Calculated properties

Calculations on the ligand transfer F* + SiCl(CH3)3 → Cl* + SiF(CH3)3, which hands Cl to a top Ga atom (originally bonded to 3 F and 2 O) on fluorinated β-phase Ga₂O₃(010) with 11.6 F per square nanometre (1.37 nm² cell) with r²SCAN+rVV10 (remark: not checked against measurements; the surface is metastable, as it has a lower form) yield an energy of the most strongly bound state found (relative to the separated reactants) of -1.94 eV and a reaction energy (from the most strongly bound state found to the separated products) of 1.16 eV.